Simulation summary

We ran HSE06 on ScMnRh₂ (Fm-3m) and found that its calculated band gap is 0.00 eV. We ran HSE12s on Fe₅AlSi₄ (P4/mmm) and found that its density of states N(E) averaged over approximately E_F ± 0.2 eV is 0.129 states/eV per atom. We ran PBEsol on neutral antisite Ta on the Sn sublattice (Ta_Sn) in Ta₂Fe₃Sn (P6₃/mmc) (36-atom supercell, referenced to the pure elements) and found that its defect formation energy is -0.20 eV. We ran r2SCAN+rVV10 on the (100) face of Sr₂Ca₂SbBiO (I4mm) (t_film = 9.5 Å) and found that its calculated band gap is 0.18 eV.